DFT results

HSE06 run on monoclinic BaInTaO5(010) surface [C2/c, No. 15], 9.7 Å film finished: surface energy = 1.99 J/m²
r²SCAN+SOC run on HfCuZn [P31m], Cd substituting for Cu (next to 6 Hf and 3 Zn), 1 in 9 finished: density of states within about 0.4 eV of the Fermi level = 0.538 states/eV per atom
HSE06 run on orthorhombic Fe5Ni6Ge(001) surface [Immm, No. 71], 15.7 Å film finished: computed band gap = 0.00 eV
r2SCAN run on Al2VO5 [Cmcm], (001) surface, 14.3 Å film finished: mean distance to the nearest neighbour = 1.802 Å, distance between the film's outermost nuclei = 12.64 Å, shortest distance between two atoms = 1.672 Å